DFT results

According to WC, the (100) surface of Sc3Pd7 [C2/m] (14.1 Å film) has a theoretical band gap of 0.00 eV.
At the HSE06 level, a (11-20)-cut slab of rubidium chromium vanadium chloride RbCrVCl<sub>6</sub> (about 9 Å thick, with F for the outermost Cl) shows a theoretical band gap of 0.65 eV.